First-principles data

| compound | space group | case | method | remark | calculated VBM–CBM gap [eV] | lab value |
|---|---|---|---|---|---|---|
| ZnHg2CdS4 | Cm | +4.5% shear strain between [010] and [100] | PBEsol0 | - | 1.8 | - |
| FeMnNa2F6 | C2/m | - | GGA-PBE | not the ground state | 0.4 | - |
| titania | Pnma | - | GGA-PBE | - | 3.0 | TiO2 (phase not stated): band gap 3.05 eV (at T above 800 K) |
| MgLa2TiO6 | P4/mmm | - | HSE | - | 3.4 | - |
| BiMn2SrO6 | I4mm | - | HSE | - | 0.0 | - |
| Al3GaY2N6 | Cm | on the lattice of In2GaAl3N6 | GGA-PBE | - | 2.1 | - |
| SnTiSr2O6 | P4/mmm | - | DFT-LDA | - | 1.9 | - |
| HfZr4S5Se5 | P3m1 | - | HSE | - | 0.8 | - |
| ScMgS2I | I-4m2 | -0.75% biaxial strain in the (001) plane | GLLB-SC | - | 4.1 | - |
| Hf2WSiO8 | Pm | at 3 GPa | LAK | - | 0.2 | - |
| GeSi2O6 | C222 | - | GGA-PBE | - | 4.5 | - |
| PbCdO2 | P21/m | - | HSE06@PBE | - | 1.7 | - |
| Mo3ReS8 | Imm2 | -1.2% uniaxial strain along [100] | DFT-LDA | - | 0.0 | - |
| Hf4S5SeTe2 | P3m1 | at 2 GPa | r²SCAN | - | 0.0 | - |
| PtPI | - | free-standing 2D crystal | r²SCAN | - | 0.7 | - |
| LiKTa2O6 | R3 | - | GGA-PBE | - | 2.7 | - |
| rutile-type calcium dichloride | - | at 6 GPa | GW (G0W0 from PBE) | - | 8.7 | CaCl2 (Pnnm) at ambient pressure: band gap 10.5 eV (single crystal, XPS and quantum yield) |
| hafnium dioxide | Pca21 | +2% uniaxial strain along [100] | HSE06@PBE | - | 6.3 | unstrained HfO2 (phase not stated): band gap 5.68 eV (approximate value) |
| Ge2SbAsTe5 | P3m1 | - | r2SCAN+rVV10 | doubtful: the gap is so narrow that the bands may be crossed or inverted | 0.1 | - |
| Hg3Cu6As4S12 | R3 | - | GLLB-SC | - | 1.2 | - |
| ReCd2C2 | Imm2 | - | GGA-PBEsol | - | 0.0 | - |
| hafnium zirconate | Pmmn | +4.5% shear strain between [100] and [001] | mBJ | - | 5.3 | - |
| SiNb2N3 | P-3m1 | -3.6% biaxial strain in the (0001) plane, other dimensions held | GGA-PBE | - | 0.0 | - |
| SnVO4 | Cmmm | +1.2% shear strain between [100] and [001] | GGA-PBEsol | - | 0.0 | - |